Computed values

LaScTiBiO₆ (Pm) was studied in rSCAN (remark: doubtful), where its density of states within about 0.2 eV of the Fermi level equals 0.037 states/eV per atom.

rock-salt YBi (Fm-3m) was studied in GGA-PBEsol, where its formation energy equals -0.96 eV/atom. Experiment gives it a formation enthalpy of -44 kcal/mol, or -0.954 eV/atom (NaCl type).